Relaxed structures from a DFT study of the gas-phase protolysis Pt(CH3)3Cp + CH3SH → Pt(CH3S)(CH3)2Cp + CH4

They can include metastable forms and fragments. Learned potentials proposed many of the starting structures.

A free molecule (8 C, 14 H, 1 Pt and 1 S atoms, singlet), relaxed in ωB97X-D3(BJ):
24
pbc="F F F"
Pt -0.035 0.288 -0.194
C 0.468 1.47 -1.797
H 0.819 2.442 -1.419
H 1.267 1.012 -2.393
H -0.423 1.618 -2.426
C 0.08 -1.233 -1.561
H 1.081 -1.277 -2.009
H -0.126 -2.184 -1.046
H -0.669 -1.079 -2.352
C 2.395 -1.57 0.823
H 1.863 -1.674 1.78
H 2.036 -2.339 0.124
H 3.468 -1.74 1.001
S 2.229 0.086 0.132
C -0.914 -0.137 1.923
H -0.437 -0.804 2.639
C -1.871 -0.504 0.947
H -2.246 -1.511 0.765
C -2.225 0.669 0.196
H -2.967 0.724 -0.598
C -1.518 1.777 0.78
H -1.572 2.812 0.443
C -0.697 1.285 1.818
H -0.007 1.869 2.425
